Computed values

| Crystal | Symmetry | Functional | Net moment [μB per atom] |
|---|---|---|---|
| Rb2AgPbF6 | Fm-3m | DFT-r2SCAN | 0.00 |
| La4Ag2ZnAl | R-3m | DFT-r2SCAN | 0.10 |
| MnNiSi2 | Cm | DFT-r2SCAN | 0.00 |
| Cr4Rh3Ir2 | C2/m | DFT-r2SCAN | 0.00 |
| Cu2PtO4 | C2/m | r2SCAN+U | 0.00 |
| CeFe2Al8 | Pbam | DFT-r2SCAN | 0.00 |
| KCeSe4 | P4/nbm | r2SCAN+rVV10 | 0.00 |
| MgMn2S4 | I4_1/amd | DFT-r2SCAN | 0.00 |